At the HSE level, the (010) surface of Cd2Hg3S3Se2 [Imm2] (6.3 Å film) shows an ionization potential of 5.9 eV.
At the GGA-PBEsol level, the (100) surface of Si2GeSn [Ama2] (10.0 Å film, hydrogen-capped) shows an ionization potential of 4.5 eV.
At the HSE level, the (1 0 0) surface of ordered AgCl₀.₅Br₀.₅ [No. 42] (11.2 Å thick) shows an ionization potential of 7.0 eV.
According to TM, the (010) surface of Cd5SSeTe3 [Cm] (4.4 Å film) has an ionization potential of 5.6 eV.
At the GGA-PBEsol level, the (1 0 0) surface of FrLiMgTe₂ [No. 119] (11.5 Å thick) (remark: doubtful: the cells may differ in a second way, such as a distortion that only some of them made, so their differences needn't come from the stated change) shows an ionization potential of 4.5 eV.
According to HSE, a sheet of ZrSe2I2 has an ionization potential of 6.4 eV.
According to HSE, the (0 0 1) surface of SnF₃ [No. 225] (4.3 Å thick) has an ionization potential of 9.0 eV.
At the GGA-PBEsol level, the (1 1 0) surface of Hg₂InSe [No. 12] (3.9 Å thick) shows an ionization potential of 4.6 eV.